LiHfCoGe (space group F-43m), on the lattice of LiHfIrGe; HSE; total magnetic moment per atom: 0.00 μB/atom
AuAg₂In₂ intermetallic (space group I4mm); PET-OMat-S (machine-learned potential); lowest optical phonon frequency at Γ (imaginary shown as negative): 50.81 1/cm